Relaxed structures from a DFT study of interstitial Al in Zn4SeS3 (P-43m)

They can include metastable forms and reference structures, such as a clean host or a free molecule. Learned potentials proposed many of the starting structures, and made any amorphous part.

A periodic cell (AlS36Se12Zn48, charge +2, atomic moments summing to 0.6 μB), relaxed in r2SCAN:
97
Lattice="5.4591 10.9182 5.4591 5.4591 5.4591 -10.9182 -5.4591 10.9182 -5.4591" pbc="T T T"
Zn 1.417 17.774 -14.951
S 0.102 13.75 -13.737
S 2.737 21.816 -13.628
Zn 1.47 15.015 -12.289
Zn 4.056 23.189 -12.287
S 2.754 8.175 -10.883
Se 0.105 10.917 -10.916
Se 5.469 10.918 -10.882
S 2.754 13.646 -10.905
Se -0.023 16.348 -10.937
Se 5.472 16.365 -10.894
S 2.734 19.084 -10.889
Se 5.466 21.815 -10.877
Zn 4.096 9.506 -9.484
Zn 1.488 12.344 -9.452
Zn 6.869 12.306 -9.487
Zn -1.355 14.973 -9.469
Zn 4.089 14.961 -9.492
Zn 1.404 17.716 -9.547
Zn 4.099 20.364 -9.513
S 5.479 8.173 -8.163
S 2.759 10.901 -8.162
S 0.021 13.625 -8.163
S 5.472 13.634 -8.165
S 2.73 16.358 -8.183
S 8.202 16.351 -8.172
S 5.488 19.077 -8.16
S 2.744 21.835 -8.168
S -2.712 10.896 -8.095
Zn 4.338 23.364 -6.962
Zn 4.046 6.857 -6.868
Zn 1.383 9.528 -6.876
Zn 4.117 17.688 -6.883
Zn 1.269 20.204 -6.911
Zn 6.947 20.369 -6.884
Zn 6.881 9.499 -6.838
Zn -1.341 12.349 -6.759
Zn 4.089 12.306 -6.831
Zn 6.877 14.943 -6.842
Zn 1.428 14.962 -6.831
Zn 9.499 17.75 -6.835
Zn 2.509 22.11 -5.772
Se 0.017 5.482 -5.485
S 2.697 8.18 -5.489
Se -5.438 10.933 -5.458
Se -0.005 16.355 -5.462
S 2.742 24.545 -5.468
S -2.682 8.171 -5.438
Se 0.023 10.896 -5.426
Se 5.477 10.893 -5.438
S 2.737 13.621 -5.447
S 8.203 13.624 -5.44
S -2.727 13.652 -5.435
Se 5.471 16.332 -5.439
S 2.738 19.018 -5.436
Al 3.954 20.542 -4.162
Zn 4.013 9.524 -4.096
Zn 6.832 12.334 -4.065
Zn 4.04 14.951 -4.058
Zn 9.482 15.027 -4.097
Zn 6.826 17.788 -4.086
Zn 1.406 6.86 -4.05
Zn -1.372 9.51 -4.017
Zn 1.414 12.308 -4.035
Zn -1.383 14.966 -4.025
Zn 1.363 17.683 -4.002
S 5.382 8.102 -2.796
S 5.347 19.206 -2.836
S -0.058 2.787 -2.674
S 2.713 5.424 -2.736
S -2.704 5.456 -2.711
S 0.021 8.176 -2.706
S -2.691 10.932 -2.713
S 2.733 10.894 -2.713
S 0.015 13.635 -2.713
S 5.454 13.634 -2.716
S 2.732 16.339 -2.704
S 8.159 16.397 -2.737
S 0.016 19.065 -2.69
Zn 1.405 4.075 -1.352
Zn 4.014 6.809 -1.381
Zn -1.368 6.854 -1.373
Zn 1.404 9.507 -1.37
Zn -1.37 12.317 -1.371
Zn 4.031 12.325 -1.422
Zn 1.389 14.948 -1.372
Zn 6.842 14.984 -1.427
Zn 4.046 17.777 -1.427
Zn 1.378 20.361 -1.315
S 2.739 8.169 0.018
Se 5.426 10.892 0.019
S 2.742 13.631 0.017
Zn 1.424 12.291 1.408
Zn 4.054 15.012 1.355
Zn 1.46 17.745 1.387
Zn 4.035 9.432 1.472
Zn 6.76 12.357 1.612

A periodic cell (AlS18Se6Zn24, charge +3), relaxed in r2SCAN with forces of up to 0.17 eV/Å left:
49
Lattice="-5.4591 -5.4591 5.4591 -5.4591 5.4591 5.4591 -5.4591 0 -10.9182" pbc="T T T"
S -8.15 -0.075 -8.153
Zn -6.84 1.383 -6.905
Zn -9.468 -1.47 -6.826
Zn -9.471 4.005 -6.82
Se -10.887 -0.097 -5.462
Se -5.417 -0.068 -5.455
S -8.142 -2.822 -5.445
S -8.157 2.639 -5.45
Se -10.891 5.349 -5.418
Zn -9.528 -4.096 -4.075
Zn -12.288 -1.472 -4.069
Zn -9.475 1.277 -4.094
Zn -6.879 -1.505 -4.036
Zn -4.131 1.398 -3.856
S -10.96 2.546 -2.788
S -10.884 -2.791 -2.735
S -13.638 -0.113 -2.734
S -8.145 -0.08 -2.712
S -2.634 -0.118 -2.749
S -5.479 2.692 -2.637
Zn -9.651 3.779 -1.499
Zn -9.518 -1.466 -1.426
Zn -12.334 1.265 -1.381
Zn -6.815 1.263 -1.374
Zn -3.998 -1.48 -1.317
Zn -8.417 -5.216 -0.36
S -8.143 -2.84 0.009
Se -10.872 -0.081 0.014
Se -5.438 -0.102 0.031
S -8.11 2.715 0.058
Zn -12.258 -1.519 1.355
Zn -9.458 1.255 1.413
Zn -4.002 1.28 1.407
Zn -6.773 -1.484 1.5
Al -6.771 3.924 1.484
S -5.453 2.644 2.74
S -10.763 2.741 2.651
S -5.41 -2.82 2.78
S -13.609 -0.076 2.755
S -8.17 -0.105 2.762
Zn -12.07 1.49 3.913
Zn -6.765 -4.105 4.141
Zn -9.458 -1.497 4.104
Zn -6.853 1.28 4.113
S -8.174 -2.829 5.481
Se -10.966 -0.093 5.509
S -8.178 2.615 5.478
Zn -9.474 1.345 6.937
Zn -6.878 3.983 6.871

A periodic cell (AlS18Se6Zn24, charge +3), relaxed in r2SCAN with forces of up to 0.14 eV/Å left:
49
Lattice="-5.4591 -5.4591 5.4591 -5.4591 5.4591 5.4591 -5.4591 0 -10.9182" pbc="T T T"
Zn -6.838 1.421 -6.896
S -8.283 -2.687 -5.426
Se -5.571 0.019 -5.425
Se -10.978 0.099 -5.394
S -8.257 2.77 -5.441
Zn -10.594 2.591 -4.961
Zn -8.886 0.809 -4.324
Zn -9.564 -4.024 -4.009
Zn -6.808 -1.513 -4.004
S -10.981 -2.683 -2.734
S -2.835 0.021 -2.711
S -5.526 2.761 -2.707
S -11.188 2.941 -2.744
S -8.085 -0.151 -2.558
Zn -4.184 -1.328 -1.403
Zn -9.562 4.158 -1.356
Zn -6.935 -4.03 -1.343
Zn -9.606 -1.439 -1.309
Zn -12.442 1.417 -1.339
Zn -6.872 1.475 -1.331
Se -10.997 0.036 -0.016
S -8.292 2.754 -0.017
S -8.26 -2.726 0.06
Se -5.538 0.017 0.053
Se -0.138 -0.03 0.069
Zn -4.198 1.511 1.332
Zn -9.607 -4.03 1.426
Zn -6.95 -1.373 1.434
Zn -9.57 1.404 1.389
Zn -7.009 4.126 1.368
Zn -12.325 -1.296 1.5
Al -1.678 -1.221 1.49
S -5.585 2.779 2.732
S -5.561 -2.712 2.782
S -13.725 0.045 2.753
S -8.268 0.025 2.759
S -2.902 0.104 2.783
S -10.921 2.67 2.79
Zn -7.017 -4.024 4.04
Zn -7.015 1.458 3.996
Zn -9.613 -1.353 4.082
Zn -4.178 -1.43 4.084
S -8.248 -2.668 5.477
Se -10.994 0.025 5.493
S -8.255 2.822 5.553
Zn -6.971 -1.383 6.927
Zn -9.662 1.426 6.897
S -8.265 0.066 8.197
Zn -9.632 -1.299 9.361

A periodic cell (AlS18Se6Zn24, charge -1), relaxed in r2SCAN with forces of up to 0.17 eV/Å left:
49
Lattice="-5.4591 -5.4591 5.4591 -5.4591 5.4591 5.4591 -5.4591 0 -10.9182" pbc="T T T"
Zn -9.506 -1.524 -6.85
Zn -6.955 1.262 -6.843
S -8.293 2.827 -5.764
S -8.208 -2.943 -5.57
Se -10.87 -0.097 -5.413
Se -5.51 -0.11 -5.436
Zn -9.742 1.699 -4.272
Zn -6.768 -1.757 -4.092
Zn -9.511 -4.14 -4.04
Zn -12.255 -1.544 -4.004
Zn -4.113 1.268 -3.991
S -7.794 1.471 -3.146
S -10.969 -2.922 -2.678
S -2.741 -0.077 -2.668
S -11.059 2.745 -2.704
Al -8.167 -0.622 -2.638
Zn -4.074 -1.524 -1.444
Zn -12.308 1.226 -1.441
Zn -9.563 4 -1.371
Zn -9.719 -1.503 -1.194
Zn -6.641 1.718 -1.201
Se -5.518 -0.107 -0.07
S -8.219 -2.934 0.07
S -8.234 2.721 0.112
Se -11.084 -0.112 0.163
Zn -6.875 -1.568 1.358
Zn -1.471 -1.415 1.378
Zn -9.435 1.172 1.389
Zn -4.109 1.308 1.361
Zn -6.895 4.047 1.437
Zn -12.426 -1.662 1.496
S -5.455 -2.823 2.721
S -8.019 -0.081 2.733
S -2.825 -0.092 2.705
S -5.492 2.666 2.669
S -10.614 -2.616 2.828
S -13.683 -0.115 2.752
S -10.759 2.451 2.752
Zn -12.339 1.302 4.045
Zn -6.862 -4.126 4.068
Zn -6.788 1.343 4.084
Zn -9.316 -1.337 4.162
S -8.177 2.665 5.432
Se -5.475 5.387 5.443
S -8.145 -2.822 5.508
Se -10.915 -0.075 5.478
Zn -9.523 1.362 6.81
S -8.164 -0.045 8.052
Zn -9.592 -1.327 9.314

A periodic cell (AlS36Se12Zn48, charge -1), relaxed in r2SCAN:
97
Lattice="5.4591 10.9182 5.4591 5.4591 5.4591 -10.9182 -5.4591 10.9182 -5.4591" pbc="T T T"
Se 0.024 16.373 -16.348
Al 2.709 21.334 -13.658
Zn 1.412 14.973 -12.346
Zn 4.049 17.838 -12.321
S 2.737 13.628 -10.951
Se -0.005 16.34 -10.926
Se 5.416 16.388 -10.932
S 2.68 19.055 -10.869
Zn 4.067 9.463 -9.496
Zn 1.42 12.304 -9.542
Zn -1.396 14.937 -9.534
Zn 3.981 15.026 -9.544
Zn 1.38 17.738 -9.506
Zn 4.018 20.397 -9.54
S -2.627 10.935 -8.274
S 5.378 8.104 -8.154
S 2.725 10.885 -8.204
S 0.064 13.664 -8.217
S 5.319 13.724 -8.185
S 2.724 16.399 -8.188
S 0.004 19.071 -8.187
S 5.477 19.096 -8.221
S 2.733 21.809 -8.182
S 5.477 24.535 -8.186
Zn -1.301 12.273 -6.959
Zn 1.41 9.469 -6.869
Zn 4.027 12.303 -6.871
Zn 6.895 14.909 -6.88
Zn 1.411 15.029 -6.858
Zn 4.09 17.768 -6.885
Zn 1.387 20.413 -6.861
Zn 6.868 20.397 -6.879
Zn 4.064 23.203 -6.862
Zn 4.015 6.815 -6.83
Zn 6.651 9.548 -6.703
S -2.697 13.493 -5.613
Se 0.037 10.893 -5.483
S 2.731 13.677 -5.494
Se 5.476 16.349 -5.488
Se 0.02 16.389 -5.471
S 2.754 19.083 -5.501
S 8.2 19.077 -5.477
Se 5.489 21.813 -5.481
S 2.726 24.532 -5.47
S -2.684 8.172 -5.429
S 2.715 8.158 -5.43
Se 5.314 10.965 -5.319
S 8.18 13.728 -5.292
Zn -1.311 14.757 -4.158
Zn -1.394 9.54 -4.054
Zn 1.488 12.287 -4.129
Zn -4.048 12.363 -4.059
Zn 4.076 14.957 -4.077
Zn 6.863 17.74 -4.085
Zn 1.423 17.774 -4.052
Zn 4.085 20.386 -4.11
Zn 1.391 6.819 -4.048
Zn 4.018 9.456 -3.989
Zn 6.847 12.301 -4.005
Zn 9.541 15.039 -3.96
S -0.04 8.159 -2.761
S 2.74 10.936 -2.758
S 5.468 19.072 -2.75
S 2.734 5.413 -2.746
S -2.723 10.94 -2.735
S 0.136 13.518 -2.749
S 5.432 13.633 -2.698
S 2.754 16.352 -2.739
S 8.142 16.369 -2.685
S 0.314 19.277 -2.666
Zn 1.289 9.634 -1.559
Zn 1.441 3.994 -1.417
Zn -1.389 6.807 -1.4
Zn 4.036 6.833 -1.397
Zn 4.053 12.28 -1.379
Zn 1.417 14.939 -1.443
Zn 6.836 14.938 -1.386
Zn 4.069 17.748 -1.405
Zn 1.604 20.575 -1.332
Zn -1.144 18.16 -1.166
S 2.662 8.347 -0.301
Se 0.046 5.415 0.02
Se 5.444 10.864 0.006
S 2.726 13.625 0.009
Se -0.022 16.349 -0.038
Se 5.452 16.343 0.012
Zn 1.185 7.218 1.152
Zn 4.052 9.346 1.413
Zn 1.407 12.264 1.39
Zn 6.85 12.271 1.378
Zn 4.06 14.929 1.402
Zn 1.404 17.737 1.384
S 3.093 7.083 2.384
S 2.75 10.864 2.71
S 5.46 13.607 2.72
S 2.735 16.345 2.722
Zn 4.069 12.262 4.051

A periodic cell (AlS18Se6Zn24, charge +3), relaxed in HSE06 with forces of up to 0.23 eV/Å left:
49
Lattice="-5.4591 -5.4591 5.4591 -5.4591 5.4591 5.4591 -5.4591 0 -10.9182" pbc="T T T"
Zn -6.928 1.407 -6.886
Se -5.45 0.075 -5.514
S -8.228 2.724 -5.489
S -8.145 -2.774 -5.388
Se -10.93 -0.018 -5.438
Zn -9.787 -4.042 -4.071
Zn -6.874 -1.151 -4.066
Zn -9.542 1.41 -4.105
S -2.723 0.01 -2.768
S -10.923 2.753 -2.785
S -11.002 -2.678 -2.714
S -8.236 0.068 -2.705
S -5.455 2.723 -2.719
Zn -12.33 1.386 -1.615
Zn -9.418 -1.515 -1.542
Zn -6.835 1.408 -1.395
Zn -9.678 3.897 -1.256
Zn -6.887 -4.042 -1.163
Zn -3.87 -1.231 -1.242
S -8.248 -2.679 0.047
Se -10.918 0.011 -0.014
Se -5.486 -0.009 -0.008
S -8.148 2.755 -0.014
Zn -9.535 -4.059 1.429
Zn -12.318 -1.593 1.373
Zn -6.853 -1.391 1.415
Zn -1.431 -1.388 1.358
Al -12.31 1.377 1.366
Zn -9.315 1.391 1.397
Zn -4.084 1.422 1.369
Zn -6.824 4.067 1.431
S -5.48 -2.764 2.702
S -2.728 0.009 2.682
S -13.622 0.082 2.669
S -11.014 2.684 2.663
S -5.458 2.723 2.724
S -8.164 -0.01 2.753
Zn -4.255 -1.219 3.839
Zn -6.892 -4.036 4.049
Zn -9.518 -1.392 4.049
Zn -4.082 4.063 4.028
Zn -6.824 1.404 4.059
S -8.224 -2.734 5.43
S -8.177 2.697 5.446
Se -5.504 5.439 5.401
Se -10.905 -0.023 5.469
Zn -6.933 -1.398 6.806
Zn -9.53 1.409 6.835
S -8.23 -0.01 8.152

A periodic cell (AlS18Se6Zn24, charge +2, net moment 1 μB), relaxed in HSE06 with forces of up to 0.10 eV/Å left:
49
Lattice="-5.4591 -5.4591 5.4591 -5.4591 5.4591 5.4591 -5.4591 0 -10.9182" pbc="T T T"
S -8.186 -0.056 -8.167
Zn -6.857 1.371 -6.894
Zn -9.516 3.99 -6.853
Zn -9.481 -1.475 -6.836
Se -5.446 -0.064 -5.47
S -8.188 2.646 -5.459
S -8.151 -2.816 -5.443
Se -10.86 5.354 -5.397
Zn -12.277 -1.462 -4.063
Zn -6.869 -1.485 -4.053
Zn -9.495 1.28 -4.093
Zn -9.498 -4.111 -4.041
Zn -12.327 4.013 -4.037
Zn -4.132 1.369 -3.853
S -10.975 2.55 -2.779
S -10.886 -2.795 -2.729
S -13.617 -0.12 -2.706
S -8.171 -0.093 -2.725
S -2.661 -0.072 -2.649
S -5.486 2.695 -2.631
Zn -9.638 3.758 -1.459
Zn -9.508 -1.483 -1.403
Zn -6.816 1.231 -1.388
Zn -12.324 1.265 -1.358
Zn -3.985 -1.49 -1.306
Zn -8.352 -5.293 -0.293
S -8.14 -2.846 0
Se -10.887 -0.101 0.028
Se -5.424 -0.112 0.03
S -8.143 2.601 0.021
Al -6.911 4.064 1.346
Zn -12.298 -1.512 1.382
Zn -9.458 1.223 1.422
Zn -4.05 1.328 1.407
Zn -6.784 -1.513 1.457
S -10.754 2.748 2.638
S -5.532 2.732 2.655
S -5.408 -2.833 2.769
S -13.595 -0.068 2.772
S -8.138 -0.124 2.753
Zn -12.015 1.468 3.957
Zn -9.423 -1.513 4.095
Zn -6.844 1.33 4.061
Zn -6.745 -4.119 4.161
Se -5.444 -0.076 5.43
S -8.147 -2.832 5.492
Se -10.827 -0.07 5.491
S -8.147 2.627 5.497
Zn -9.426 1.337 6.95

A periodic cell (AlS18Se6Zn24, charge +1), relaxed in HSE06 with forces of up to 0.13 eV/Å left:
49
Lattice="-5.4591 -5.4591 5.4591 -5.4591 5.4591 5.4591 -5.4591 0 -10.9182" pbc="T T T"
Zn -6.88 1.365 -6.889
Zn -9.485 -1.466 -6.843
S -8.163 -2.819 -5.453
Se -5.491 -0.055 -5.473
S -8.22 2.652 -5.479
Se -10.839 5.361 -5.386
Zn -6.86 -1.494 -4.068
Zn -12.27 -1.448 -4.053
Zn -9.504 1.287 -4.091
Zn -9.476 -4.115 -4.022
Zn -12.315 4.032 -4.024
Zn -4.098 1.322 -3.842
S -8.175 -0.107 -2.751
S -10.957 2.575 -2.763
S -10.89 -2.796 -2.725
S -13.6 -0.117 -2.677
S -5.479 2.677 -2.647
S -2.669 -0.057 -2.531
Zn -9.499 -1.478 -1.397
Zn -6.806 1.195 -1.407
Zn -9.595 3.745 -1.394
Zn -3.98 -1.509 -1.286
Zn -12.306 1.278 -1.349
Zn -8.342 -5.311 -0.261
S -8.138 -2.813 -0.012
Se -10.91 -0.126 0.035
Se -5.415 -0.126 0.033
S -8.152 2.467 0.007
Al -7.048 4.201 1.207
Zn -12.326 -1.522 1.391
Zn -6.792 -1.521 1.44
Zn -9.47 1.187 1.431
Zn -4.101 1.37 1.409
S -10.757 2.734 2.646
S -5.601 2.8 2.59
S -2.759 -0.035 2.732
S -5.399 -2.833 2.768
S -13.584 -0.063 2.751
S -8.123 -0.136 2.759
Zn -11.992 1.425 3.992
Zn -6.831 1.364 4.02
Zn -4.105 3.977 4.024
Zn -9.399 -1.536 4.089
Zn -6.737 -4.114 4.187
Se -5.453 -0.058 5.416
S -8.131 -2.83 5.52
Se -10.703 -0.055 5.477
S -8.108 2.633 5.512
Zn -9.387 1.339 6.954

A periodic cell (AlS18Se6Zn24, net moment 1 μB), relaxed in HSE06 with forces of up to 0.13 eV/Å left:
49
Lattice="-5.4591 -5.4591 5.4591 -5.4591 5.4591 5.4591 -5.4591 0 -10.9182" pbc="T T T"
Zn -9.524 -1.51 -6.85
Zn -6.999 1.247 -6.821
S -8.222 2.846 -5.664
S -8.219 -2.962 -5.57
Se -10.857 -0.088 -5.391
Se -5.504 -0.075 -5.428
Zn -6.655 -1.855 -4.264
Zn -9.744 1.741 -4.277
Zn -9.529 -4.19 -4.06
Zn -12.284 -1.519 -4.016
Zn -4.12 1.267 -3.945
S -7.882 1.3 -3.036
S -11.024 -2.981 -2.72
Al -8.206 -0.787 -2.703
S -11.054 2.799 -2.718
S -2.747 -0.063 -2.642
Zn -12.286 1.248 -1.49
Zn -4.077 -1.505 -1.42
Zn -9.543 4.022 -1.386
Zn -9.741 -1.813 -1.173
Zn -6.64 1.738 -1.173
Se -5.526 -0.092 -0.062
Se -10.918 -0.079 0.007
S -8.183 -2.967 0.112
S -8.224 2.781 0.124
Zn -12.326 -1.505 1.407
Zn -6.87 -1.52 1.387
Zn -1.501 -1.389 1.373
Zn -9.41 1.224 1.391
Zn -4.122 1.33 1.363
Zn -6.873 4.072 1.481
S -5.47 -2.804 2.736
S -13.651 -0.102 2.73
S -2.85 -0.075 2.713
S -10.806 2.489 2.75
S -5.469 2.68 2.706
S -10.718 -2.604 2.768
S -8.045 -0.055 2.753
Zn -6.872 -4.097 4.086
Zn -9.371 -1.347 4.129
Zn -12.321 1.273 4.066
Zn -6.781 1.351 4.101
S -8.187 2.668 5.435
Se -5.489 5.382 5.431
S -8.176 -2.794 5.498
Se -10.903 -0.07 5.495
Zn -9.529 1.386 6.828
S -8.174 -0.035 8.065
Zn -9.555 -1.338 9.364

A periodic cell (AlS18Se6Zn24, charge -1), relaxed in HSE06 with forces of up to 0.14 eV/Å left:
49
Lattice="-5.4591 -5.4591 5.4591 -5.4591 5.4591 5.4591 -5.4591 0 -10.9182" pbc="T T T"
S -8.138 -0.282 -8.196
Zn -7.155 1.456 -6.881
Se -5.636 0.071 -5.468
S -8.275 -2.708 -5.36
Se -10.986 -0.17 -5.256
S -8.158 2.765 -5.156
Zn -4.228 1.441 -4.061
Zn -9.653 -4.041 -4.019
Zn -6.929 -1.353 -4.015
Zn -9.578 1.329 -3.989
S -2.901 0.025 -2.807
S -5.517 -2.677 -2.724
S -10.891 2.734 -2.697
S -11.022 -2.768 -2.642
S -8.262 -0.041 -2.626
S -13.578 0.262 -2.644
S -5.557 2.719 -2.633
Zn -6.91 -3.959 -1.369
Zn -4.121 -1.373 -1.386
Zn -9.641 4.172 -1.373
Zn -9.646 -1.412 -1.335
Zn -6.997 1.439 -1.338
Zn -12.285 1.565 -1.282
Zn -14.642 -1.095 -1.063
Se -0.112 -0.019 -0.02
S -8.37 2.776 -0.045
S -8.281 -2.708 0.051
Se -10.998 0.024 0.079
Se -5.574 0.024 0.054
Zn -3.728 1.072 1.14
Zn -6.957 4.15 1.278
Zn -9.556 1.424 1.449
Zn -6.974 -1.382 1.471
Zn -12.335 -1.312 1.605
S -5.508 -2.704 2.703
Al -5.821 2.68 2.733
S -8.335 -0.057 2.776
S -13.733 0.103 2.804
S -3.605 2.742 2.751
Zn -6.877 -4.139 3.854
Zn -9.604 -1.448 4.113
Zn -4.159 -1.426 4.117
Zn -6.888 1.193 4.207
S -8.117 -2.816 5.249
Se -10.947 0.092 5.409
S -8.296 2.695 5.443
Zn -6.852 3.855 6.807
Zn -9.573 1.434 6.885
Zn -7.111 -1.515 7.005

A periodic cell (AlS18Se6Zn24, charge +2, net moment 1 μB), relaxed in HSE06:
49
Lattice="-5.4591 -5.4591 5.4591 -5.4591 5.4591 5.4591 -5.4591 0 -10.9182" pbc="T T T"
Zn -6.913 1.39 -6.883
S -8.215 -2.696 -5.472
Se -5.446 0.045 -5.501
S -8.228 2.718 -5.492
Zn -9.744 -4.039 -4.074
Zn -6.871 -1.182 -4.058
Zn -9.556 1.41 -4.098
S -2.72 0.022 -2.761
S -10.942 2.742 -2.77
S -10.988 -2.693 -2.723
S -5.467 -2.706 -2.731
S -8.23 0.06 -2.713
S -5.456 2.719 -2.722
Zn -12.348 1.393 -1.58
Zn -9.457 -1.48 -1.502
Zn -6.846 1.411 -1.388
Zn -3.946 -1.306 -1.33
Zn -9.598 3.954 -1.34
Zn -6.881 -4.053 -1.21
S -8.225 -2.693 0.023
Se -10.915 -0.013 -0.023
Se -5.47 0 -0.017
S -8.163 2.748 0.002
Zn -9.524 -4.056 1.412
Zn -12.334 -1.572 1.385
Zn -6.844 -1.379 1.392
Zn -1.436 -1.377 1.371
Al -12.332 1.411 1.386
Zn -9.345 1.393 1.409
Zn -4.081 1.419 1.367
Zn -6.837 4.074 1.424
S -5.479 -2.738 2.691
S -13.684 -0.01 2.73
S -8.17 -0.019 2.748
S -2.742 0.021 2.686
S -5.468 2.72 2.718
Zn -4.162 -1.306 3.922
Zn -6.875 -4.033 4.038
Zn -4.091 4.054 4.024
Zn -9.507 -1.412 4.051
Zn -6.848 1.41 4.059
S -8.201 -2.734 5.439
Se -5.495 5.445 5.411
Se -10.902 -0.026 5.455
Se -5.474 -0.006 5.454
S -8.183 2.72 5.453
Zn -6.911 -1.383 6.815
Zn -9.537 1.419 6.829
S -8.236 -0.009 8.155

A periodic cell (AlS18Se6Zn24, charge -3), relaxed in HSE06:
49
Lattice="-5.4591 -5.4591 5.4591 -5.4591 5.4591 5.4591 -5.4591 0 -10.9182" pbc="T T T"
S -8.129 -0.179 -8.141
Zn -6.71 1.287 -6.934
Zn -9.571 -1.312 -6.704
S -8.064 -2.555 -5.387
Se -5.32 -0.069 -5.423
S -8.015 2.279 -5.314
Se -11.087 -0.208 -5.195
Zn -9.181 -4.215 -4.143
Zn -12.232 4.032 -4.118
Zn -9.514 1.182 -4.02
Zn -6.785 -1.293 -3.939
Zn -12.873 -1.866 -3.4
S -5.591 2.772 -2.861
S -2.704 0 -2.803
S -10.645 2.893 -2.841
S -10.71 -2.81 -2.673
S -5.405 -2.714 -2.667
S -13.43 0.621 -2.733
S -8.136 -0.043 -2.557
Zn -4.014 -1.326 -1.417
Zn -6.712 1.416 -1.394
Zn -12.035 1.788 -1.357
Zn -9.316 4.099 -1.357
Zn -9.522 -1.436 -1.3
Zn -6.752 -3.981 -1.211
Al -14.757 -0.244 -0.985
Se -10.898 0.094 -0.013
Se -5.292 0.068 0.038
S -8.109 2.693 0.018
S -8.129 -2.671 0.124
Zn -13.073 -0.884 0.723
Zn -6.815 -1.222 1.4
Zn -9.49 1.425 1.419
Zn -9.557 -3.988 1.451
Zn -3.706 1.571 1.518
Zn -6.791 3.987 1.476
S -5.769 2.257 2.581
S -5.46 -2.588 2.726
S -8.296 -0.035 2.751
S -13.424 0.05 2.938
Zn -3.828 3.066 3.612
Zn -7.018 -3.869 3.874
Zn -9.746 -1.417 3.94
Zn -6.91 1.156 4.226
S -8.292 -2.585 5.23
S -8.122 2.789 5.371
Se -10.842 0.022 5.615
Se -5.851 -4.947 5.669
Zn -9.489 1.634 6.845

A periodic cell (AlS18Se6Zn24, charge -2, net moment 1 μB), relaxed in HSE06 with forces of up to 0.14 eV/Å left:
49
Lattice="-5.4591 -5.4591 5.4591 -5.4591 5.4591 5.4591 -5.4591 0 -10.9182" pbc="T T T"
S -8.137 -0.114 -8.196
Zn -6.729 1.262 -6.876
Zn -9.546 -1.295 -6.731
S -8.126 -2.613 -5.387
Se -5.321 -0.088 -5.422
S -8.068 2.214 -5.258
Se -11.113 -0.248 -5.219
Zn -12.219 4.032 -4.106
Zn -9.441 -3.967 -3.959
Zn -6.806 -1.329 -3.974
Zn -9.588 1.131 -3.975
Zn -12.912 -1.684 -3.423
S -13.4 0.738 -2.878
S -2.692 0.046 -2.761
S -10.668 2.872 -2.805
S -10.84 -2.71 -2.607
S -8.132 -0.055 -2.573
Zn -4.017 -1.319 -1.444
Zn -6.749 1.452 -1.429
Zn -9.303 4.106 -1.38
Zn -6.776 -4.017 -1.305
Zn -9.475 -1.422 -1.275
Zn -12.027 1.745 -1.307
Al -14.417 -0.254 -1.096
Se -5.426 -0.007 0.001
Se -10.816 0.105 0.014
S -8.072 2.739 0.03
S -8.141 -2.733 0.097
Zn -12.963 -0.93 0.721
Zn -6.883 -1.3 1.427
Zn -3.967 1.39 1.394
Zn -9.435 1.451 1.437
Zn -9.572 -3.999 1.461
Zn -6.78 4.05 1.485
S -11.02 -2.655 2.617
S -5.696 2.393 2.689
S -5.484 -2.585 2.765
S -8.272 -0.038 2.783
S -13.534 0.1 2.797
S -10.861 2.749 2.77
Zn -3.64 2.928 3.637
Zn -6.966 -3.889 4.005
Zn -9.671 -1.457 3.998
Zn -6.9 1.179 4.227
S -8.282 -2.652 5.395
S -8.128 2.822 5.359
Se -5.593 -5.15 5.519
Se -10.851 0.029 5.556
Zn -9.578 1.7 6.781

A periodic cell (AlS18Se6Zn24, charge +3), relaxed in DD-RSH-CAM with forces of up to 0.11 eV/Å left:
49
Lattice="-5.4591 -5.4591 5.4591 -5.4591 5.4591 5.4591 -5.4591 0 -10.9182" pbc="T T T"
Zn -6.93 1.407 -6.886
Se -5.441 0.08 -5.524
S -8.231 2.726 -5.491
S -8.135 -2.781 -5.377
Se -10.922 -0.027 -5.433
Zn -9.795 -4.038 -4.069
Zn -6.873 -1.139 -4.067
Zn -9.544 1.411 -4.105
S -2.728 0.003 -2.771
S -10.918 2.764 -2.788
S -11.008 -2.669 -2.707
S -8.242 0.075 -2.698
S -5.454 2.724 -2.716
Zn -12.329 1.391 -1.62
Zn -9.435 -1.497 -1.527
Zn -6.834 1.409 -1.392
Zn -3.889 -1.252 -1.262
Zn -9.655 3.92 -1.279
Zn -6.89 -4.039 -1.156
Se -10.927 0.024 -0.003
Se -5.488 -0.018 -0.012
S -8.144 2.765 -0.018
S -8.256 -2.67 0.052
Zn -9.536 -4.059 1.429
Zn -12.321 -1.594 1.374
Zn -6.85 -1.394 1.42
Zn -1.434 -1.392 1.352
Al -12.309 1.378 1.364
Zn -9.309 1.397 1.398
Zn -4.084 1.415 1.367
Zn -6.821 4.067 1.432
S -5.474 -2.768 2.707
S -2.727 0.004 2.683
S -13.612 0.096 2.659
S -11.025 2.677 2.653
S -5.458 2.715 2.723
S -8.16 -0.01 2.757
Zn -4.234 -1.241 3.858
Zn -6.894 -4.042 4.044
Zn -4.086 4.061 4.025
Zn -9.514 -1.394 4.051
Zn -6.819 1.398 4.066
S -8.223 -2.741 5.43
S -8.182 2.692 5.441
Se -5.506 5.437 5.398
Se -10.903 -0.027 5.466
Zn -6.936 -1.398 6.805
Zn -9.531 1.405 6.833
S -8.232 -0.012 8.153
